{"formula": "OH-terminated amorphous SiO2 (4.1 OH nm⁻²)", "case": "reaction O-[C8H11O2Si]* + HfCl4 → O-HfCl3* + [C8H11O2Si]Cl at a full inhibitor layer of trimethoxy(phenyl)silane (bound by SiPh(OMe)3 + H* → SiC8H11O2* + CH4O; 2.1 per nm²), less one molecule per cell,, in-plane cell area 1.45 nm², pressure of the gas 10 Pa", "xc": "transition-state theory on optB88-vdW//r2SCAN+rVV10", "remark": "not checked against measurements; one patch of a glass that a learned potential made; the reference layer relaxed to a lower form; the slab has a lower form; with estimated vibrations", "log10[k(250 °C)/s⁻¹] for the adsorbed precursor state reacting": -9.5}